Calculated properties

amorphous InGaZnO4 (cooled at 3 K/ps), Zn atom (bonded to 4 O; to 5 O without the defect; 3.12 Å from the defect) at interstitial H (charge -1; as a hydroxyl; nearest metals Ga at 2.6 Å, Ga at 2.6 Å, Zn at 3.1 Å, Zn at 3.1 Å and Zn at 3.2 Å); HSE06 on r2SCAN geometries (remark: such values missed their lab check; a learned potential made the glass; metals trap two of the electrons, and in HSE06 such forms are almost never as stable as charge +1; includes a lasting rearrangement of the glass; the sign means little, as η is near 1); quadrupole coupling C_Q of ⁶⁷Zn -30.2 MHz